DFT results

crystal, space group, system, method, remark, result, measured
Ir4Bi4Te3S, R3, -, PET-OMAD-S (machine-learned potential), -, formation energy -0.2 eV/atom, -
Y4AsTe3, I4/mmm, "(100) surface, 12.0 Å film", r2SCAN+SOC, -, calculated band gap 0.0 eV, -
Cd3ZnSe4 (cadmium zinc selenide), P-43m, "neutral zinc antisite on the cadmium site, calculated in a cell of 32 atoms", HSE, -, calculated widest gap near the Fermi level 1.659 eV; calculated gap between filled and empty levels 1.659 eV, -
Pb2Bi2S3Po2, P-3m1, "neutral Po interstitial, 36-atom cell", BEEF-vdW, doubtful, net spin moment of the cell 0.222 μB; largest spin moment on one atom 0.049 μB, -
Tl3In2I5 (thallium indium iodide), C2/m, "(100) face, slab thickness = 14.0 Å", HSE, "doubtful: the cells may differ in a second way, such as a distortion that only some of them made, so their differences needn't come from the stated change", electron affinity 3.1 eV, -
Li3SrTa4O12 (lithium strontium tantalum oxide), Im-3, "gold at the lithium position, on 1 of 6 sublattice sites", PET-OMat-S (machine-learned potential), -, substitution energy 5.0 eV, -
K2MoOF5, I4mm, -, LDA, -, largest spin moment on one atom 0.814 μB; hole mass (harmonic mean over directions) 7.725 m_e, -
2H-TaS2, -, "tin at the sulfur position, with 2.78% tin", LDA, "doubtful: the cells may differ in a second way, such as a distortion that only some of them made, so their differences needn't come from the stated change", density of states within about 0.4 eV of the Fermi level 0.496 states/eV per atom, -
KMnCl3 (potassium manganese chloride), P-1, -, HSE, -, calculated widest gap near the Fermi level 5.530 eV; calculated gap between filled and empty levels 5.530 eV; largest spin moment on one atom 4.463 μB, "KMnCl3 (α, Pnma): ordered moment = 4.6 μB (for Mn)"
InGa2AlAs4 (indium gallium aluminum arsenide), C2/m, -, GGA-PBEsol, doubtful, density of states within about 0.4 eV of the Fermi level 0.386 states/eV per atom, -
HfSe2 (hafnium selenide), -, 2D sheet, HISS, -, electron affinity 4.8 eV, -
Ta-Mo-Zn compound Ta3MoZn8, P3m1, "neutral vacant zinc site (site 4 of 4), calculated in a cell of 36 atoms", BEEF-vdW, -, density of states within about 0.4 eV of the Fermi level 0.503 states/eV per atom, -
Mg3Sc4Al, P4/mmm, "(110) surface, 9.9 Å film", LDA, -, work function 3.4 eV, -
BaPd2InGe, P4/nmm, "(100) surface, 4.5 Å film", r²SCAN, -, work function 3.1 eV, -
Cs2K2CdAs2 (cesium potassium cadmium arsenide), R-3m, -, HSE, -, calculated band gap 1.2 eV, -
Rh4InSe8, F-43m, "(001) surface, 15.8 Å film", r²SCAN, -, work function 5.4 eV, -
TaNbC2 (tantalum niobium carbide), P-3m1, -, GGA-PBEsol, -, density of states within about 0.4 eV of the Fermi level 0.421 states/eV per atom, -
Sc2VIr5B2 (scandium vanadium iridium boride), P4/mbm, "manganese at the iridium position (4-fold site), on 1 of 20 sublattice sites", PBEsol+DMFT, -, largest lasting moment of a d shell in the paramagnet 0.627 μB; largest instantaneous moment of a d shell 1.885 μB, -
BaMg2Ge2, I4/mmm, -, HSE, -, calculated band gap 0.0 eV, -
Ir-Rh-Co compound Ir8Rh2Co, C2/m, -, MACE-MPA-0 (machine-learned potential), -, lowest optical phonon at the zone centre (negative if imaginary) 108.0 cm⁻¹, -
Sr-Rh-Sn compound SrRhSn, P4/nmm, -, GGA-PBEsol, -, density of states within about 0.4 eV of the Fermi level 0.710 states/eV per atom, -
Eu3B2O6, R-3c, "neutral B vacancy, 44-atom cell", HSE, -, calculated widest gap near the Fermi level 1.856 eV; calculated gap between filled and empty levels 0.224 eV; net spin moment of the cell 81 μB; largest spin moment on one atom 6.791 μB, -
BaCu3S3 (barium copper sulfide), R-3, "neutral vacant sulfur site, 28-site supercell, all Δμ = 0 relative to the elemental phases", HSE, doubtful: it includes the strain energy of another functional's geometry, formation energy 0.5 eV, -
Sc3ZrN4 (scandium zirconium nitride), Cmmm, "oxygen at the nitrogen position (next to 4 Sc and 2 Zr), on 1 of 16 sublattice sites", HISS, -, density of states within about 0.4 eV of the Fermi level 0.145 states/eV per atom, -
LuZn2, Imma, "(110) surface, 9.1 Å film", HISS, doubtful: it includes the strain energy of another functional's geometry, surface energy 1.5 J/m2, -
V-Cr-Co-Rh compound VCr2Co4Rh, I4/mmm, -, GGA-PBEsol, -, density 9.349 g/cm³; mean distance to the nearest neighbour 2.492 Å; lattice constant a 4.985 Å; lattice constant c 7.056 Å; mean distance from Rh to its 12 nearest neighbours 2.493 Å; mean distance from Co to its 12 nearest neighbours 2.493 Å, -
HfZr3O8 (hafnium zirconium oxide), C222, "neutral vacant oxygen site (site 3 of 3), 36-site supercell, all Δμ = 0 relative to the elemental phases", GGA-PBEsol, -, formation energy 6.5 eV, -
Hf2Nb3C5 (hafnium niobium carbide), C2/m, "tantalum at the niobium position (site 1 of 2), on 1 of 9 sublattice sites", SOGGA, -, density of states within about 0.4 eV of the Fermi level 0.295 states/eV per atom, -
Pt-Ni compound PtNi2, Cmcm, -, r²SCAN, -, volume 12 Å³/atom, -
MgCd3Se3Te(11-20) slab, P3m1, slab thickness = 8.7 Å, GGA-PBEsol, -, ionization potential 5.7 eV, -
Pt-Au compound PtAu2, P-3m1, "(10-10) face, slab thickness = 12.2 Å", LDA, -, density of states within about 0.2 eV of the Fermi level 0.500 states/eV per atom, -
Sc3InGaN5, Imm2, -, GGA-PBEsol, without LO-TO splitting, highest zone-center phonon 638 cm-1, -